We ran PBEsol + a Boltzmann size-effect model on orthorhombic NbRh (No. 51) ((111)-oriented single crystal, current in the (111) plane at 90° to [01-1], completely diffuse boundary scattering at the surfaces) (remark: not checked against measurements; its bulk resistivity comes from a calculation that missed its lab check; the lattice has imaginary phonons at 295 K in one or more functionals) and found that its square-wire resistivity at 295 K (5 nm wide) is 71.7 μΩ cm, its square-wire resistivity at 295 K (10 nm wide) is 59.9 μΩ cm and its square-wire resistivity at 295 K (20 nm wide) is 54.0 μΩ cm.

When fcc lithium metal ((111)-oriented single crystal, current in the (111) plane at 90° to [10-1], completely diffuse boundary scattering at the surfaces) is calculated with r2SCAN + a Boltzmann size-effect model (remark: not checked against measurements), the square-wire resistivity at 295 K (5 nm wide) is 29.8 μΩ cm, the square-wire resistivity at 295 K (10 nm wide) is 19.0 μΩ cm and the square-wire resistivity at 295 K (20 nm wide) is 13.6 μΩ cm.

We ran r2SCAN + a Boltzmann size-effect model on tetragonal CaPd2P2 (No. 139) (no grain boundaries, completely diffuse surface scattering, orientation average) (remark: not checked against measurements; its bulk resistivity comes from a calculation that missed its lab check) and found that its square-wire resistivity at 295 K (5 nm wide) is 54.4 μΩ cm, its square-wire resistivity at 295 K (10 nm wide) is 39.4 μΩ cm, its square-wire resistivity at 295 K (20 nm wide) is 31.7 μΩ cm and its square-wire resistivity at 295 K (50 nm wide) is 27.2 μΩ cm.

We ran r2SCAN + a Boltzmann size-effect model on orthorhombic copper disulfide (No. 58) ((100)-oriented single crystal, current in the (100) plane at 90° to [001], completely diffuse boundary scattering at the surfaces) (remark: not checked against measurements; its bulk resistivity comes from a calculation that missed its lab check) and found that its square-wire resistivity at 295 K (5 nm wide) is 48.7 μΩ cm, its square-wire resistivity at 295 K (10 nm wide) is 37.4 μΩ cm and its square-wire resistivity at 295 K (20 nm wide) is 31.6 μΩ cm.

We ran PBEsol + a Boltzmann size-effect model on hexagonal YNi4B (No. 191) (no grain boundaries, completely diffuse surface scattering, orientation average) (remark: not checked against measurements; its bulk resistivity comes from a calculation that missed its lab check) and found that its square-wire resistivity at 295 K (5 nm wide) is 62.0 μΩ cm, its square-wire resistivity at 295 K (10 nm wide) is 41.9 μΩ cm, its square-wire resistivity at 295 K (20 nm wide) is 31.6 μΩ cm and its square-wire resistivity at 295 K (50 nm wide) is 25.7 μΩ cm.

When hexagonal Re2C (No. 194) ((11-20)-oriented single crystal, current in the (11-20) plane at 90° to [1-100], completely diffuse boundary scattering at the surfaces) is calculated with r2SCAN + a Boltzmann size-effect model (remark: not checked against measurements; its bulk resistivity comes from a calculation that missed its lab check), the square-wire resistivity at 295 K (5 nm wide) is 9.65 μΩ cm, the square-wire resistivity at 295 K (10 nm wide) is 7.09 μΩ cm and the square-wire resistivity at 295 K (20 nm wide) is 5.72 μΩ cm.

We ran r2SCAN + a Boltzmann size-effect model on hexagonal LiIr (No. 187) (single-crystalline, (0001) top surface, I ∥ [11-20], specularity parameter p = 0 at all surfaces) (remark: not checked against measurements; its bulk resistivity comes from a calculation that missed its lab check) and found that its square-wire resistivity at 295 K (5 nm wide) is 11.5 μΩ cm, its square-wire resistivity at 295 K (10 nm wide) is 9.19 μΩ cm and its square-wire resistivity at 295 K (20 nm wide) is 7.81 μΩ cm.

When cubic LiIrIn2 (No. 225) ((110)-oriented single crystal, current in the (110) plane at 90° to [1-10], completely diffuse boundary scattering at the surfaces) is calculated with r2SCAN + a Boltzmann size-effect model (remark: not checked against measurements; its bulk resistivity comes from a calculation that missed its lab check), the square-wire resistivity at 295 K (5 nm wide) is 30.1 μΩ cm, the square-wire resistivity at 295 K (10 nm wide) is 19.6 μΩ cm and the square-wire resistivity at 295 K (20 nm wide) is 14.2 μΩ cm.

We ran r2SCAN + a Boltzmann size-effect model on cubic Laves phase Al2La (single-crystalline, (110) top surface, I ∥ [1-10], specularity parameter p = 0 at all surfaces) (remark: not checked against measurements; its bulk resistivity comes from a calculation that missed its lab check) and found that its square-wire resistivity at 295 K (5 nm wide) is 83.9 μΩ cm, its square-wire resistivity at 295 K (10 nm wide) is 67.1 μΩ cm and its square-wire resistivity at 295 K (20 nm wide) is 58.9 μΩ cm.

We ran r2SCAN + a Boltzmann size-effect model on cubic ScNi2Ga (No. 225) ((110)-oriented single crystal, current in the (110) plane at 90° to [1-10], completely diffuse boundary scattering at the surfaces) (remark: not checked against measurements; its bulk resistivity comes from a calculation that missed its lab check) and found that its square-wire resistivity at 295 K (5 nm wide) is 32.1 μΩ cm, its square-wire resistivity at 295 K (10 nm wide) is 27.0 μΩ cm and its square-wire resistivity at 295 K (20 nm wide) is 24.4 μΩ cm.

When Pd2B (Pnnm) ((010) top surface, current along [001], single crystal with fully diffuse surfaces) is calculated with r2SCAN + a Boltzmann size-effect model (remark: not checked against measurements; its bulk resistivity comes from a calculation that missed its lab check), the square-wire resistivity at 295 K (5 nm wide) is 84.7 μΩ cm, the square-wire resistivity at 295 K (10 nm wide) is 52.9 μΩ cm and the square-wire resistivity at 295 K (20 nm wide) is 37.0 μΩ cm.

When D019 Ni3Sn (single-crystalline, (10-10) top surface, I ∥ [0001], specularity parameter p = 0 at all surfaces) is calculated with r2SCAN + a Boltzmann size-effect model (remark: not checked against measurements; its bulk resistivity comes from a calculation that missed its lab check), the square-wire resistivity at 295 K (5 nm wide) is 17.8 μΩ cm, the square-wire resistivity at 295 K (10 nm wide) is 12.4 μΩ cm and the square-wire resistivity at 295 K (20 nm wide) is 9.62 μΩ cm.

We ran r2SCAN + SOC + a Boltzmann size-effect model on SnP (I4mm) (averaged over orientations, single crystal with fully diffuse surfaces) (remark: not checked against measurements; its bulk resistivity comes from a calculation that missed its lab check) and found that its square-wire resistivity at 295 K (5 nm wide) is 96.8 μΩ cm, its square-wire resistivity at 295 K (10 nm wide) is 58.2 μΩ cm, its square-wire resistivity at 295 K (20 nm wide) is 38.9 μΩ cm and its square-wire resistivity at 295 K (50 nm wide) is 27.6 μΩ cm.

When Li2PtIn (F-43m) ((111) top surface, current in that plane and perpendicular to [10-1], single crystal with fully diffuse surfaces) is calculated with r2SCAN + a Boltzmann size-effect model (remark: not checked against measurements; its bulk resistivity comes from a calculation that missed its lab check), the square-wire resistivity at 295 K (5 nm wide) is 26.6 μΩ cm, the square-wire resistivity at 295 K (10 nm wide) is 17.6 μΩ cm and the square-wire resistivity at 295 K (20 nm wide) is 13.0 μΩ cm.

When orthorhombic lutetium monosilicide (No. 63) (single-crystalline, (110) top surface, I ∥ [001], specularity parameter p = 0 at all surfaces) is calculated with r2SCAN + a Boltzmann size-effect model (remark: not checked against measurements; its bulk resistivity comes from a calculation that missed its lab check), the square-wire resistivity at 295 K (5 nm wide) is 17.0 μΩ cm, the square-wire resistivity at 295 K (10 nm wide) is 13.2 μΩ cm and the square-wire resistivity at 295 K (20 nm wide) is 11.2 μΩ cm.

When CaAg (Cmcm) ((111) top surface, current in that plane and perpendicular to [1-10], single crystal with fully diffuse surfaces) is calculated with r2SCAN + a Boltzmann size-effect model (remark: not checked against measurements; its bulk resistivity comes from a calculation that missed its lab check), the square-wire resistivity at 295 K (5 nm wide) is 41.3 μΩ cm, the square-wire resistivity at 295 K (10 nm wide) is 25.9 μΩ cm and the square-wire resistivity at 295 K (20 nm wide) is 18.0 μΩ cm.